First-principles data

HSE12s gives tetragonal Sr2AlO4 in I4/mmm (remark: doubtful: the average over energy may be far from the value at the Fermi level itself, and can even change the other way) a density of states within about 0.2 eV of the Fermi level of 0.695 states/eV per atom.
GGA-PBEsol predicts that hexagonal NaLiO2 in P-6m2 has a hole mass (harmonic mean over directions) of 2.345 m_e.
GGA-PBEsol predicts that tetragonal NbCoIrSi2 in I-4m2 has an energy of formation of -0.59 eV per atom.
HSE06+BSE gives monoclinic Na2Hf2O5 in C2/m ([100] axis strained uniaxially by +0.75%) a binding energy of the lowest direct exciton of 0.708 eV, an energy of the lowest bright exciton of 4.343 eV and a refractive index at 589 nm with excitons of 1.829.
r²SCAN predicts that hexagonal Zr3C2Si in P63/mmc has a density of 5.926 g/cm³, a mean distance to the nearest neighbour of 2.393 Å, a lattice constant a of 3.345 Å, a lattice constant c of 18.84 Å and a mean distance from the Zr site to its first shell of neighbours of 2.334 Å.
GGA-PBEsol gives orthorhombic InAl2GaP2Bi2 in Amm2 a longitudinal speed of sound in a polycrystal of 4.026 km/s, a transverse speed of sound in a polycrystal of 2.164 km/s and an elastic Debye temperature of 240.2 K.
PET-OMat-S (machine-learned potential) predicts that Hf2GeSb3 in P-4m2 has a shear modulus (Hill average) of 52.86 GPa, a Young's modulus (Hill average) of 133.0 GPa, an elastic constant C11 of 136.9 GPa, an elastic constant C12 of 84.71 GPa, an elastic constant C13 of 48.41 GPa and an elastic constant C33 of 187.3 GPa.
OFR2 gives cubic Ta6SeS in Pm-3 (remark: doubtful: the cell and its end members may not have kept one structure) an energy of mixing from Ta3Se and Ta3S in the Pm-3n structure of 5.920 meV/atom.
AM05 predicts that tetragonal Au4GaAl3 in P4/mmm (fixed Rh4GaAl3 cell) has a density of states within about 0.2 eV of the Fermi level of 0.294 states/eV per atom.
r²SCAN predicts that monoclinic Y2Fe2CSi2 in C2/m (pressurized to 6 GPa) has a lattice constant a of 10.39 Å, a lattice constant b of 3.874 Å, a lattice constant c of 6.637 Å, a density of 5.781 g/cm³, a mean distance to the nearest neighbour of 2.120 Å and a shortest distance from Y to its first shell of neighbours of 2.532 Å.
optB88-vdW predicts that orthorhombic LaNiSi in Fdd2 has a density of states within about 0.4 eV of the Fermi level of 0.786 states/eV per atom.
GGA-PBEsol gives orthorhombic AlCoCuNi in Pmmm a density of 7.773 g/cm³, a mean distance to the nearest neighbour of 2.448 Å, a lattice constant a of 3.149 Å, a lattice constant b of 3.748 Å, a lattice constant c of 3.768 Å and a mean distance from the Cu site to its 12 nearest neighbours of 2.520 Å.
PET-OMAD-S (machine-learned potential) gives orthorhombic Ta3MoSiP3 in Amm2 (remark: without LO-TO splitting) a top optical phonon of 393 cm⁻¹.
HSE predicts that tetragonal LiCd2AlSe4 in I-4 (pressurized to 4 GPa) has a computed band gap of 2.91 eV.
r²SCAN predicts that rhombohedral CsRb2Au3P2 in R-3m (remark: without LO-TO splitting) has a top optical phonon of 323 cm⁻¹.
revPBE0 gives cubic MgScIrSn in F-43m a computed band gap of 1.73 eV.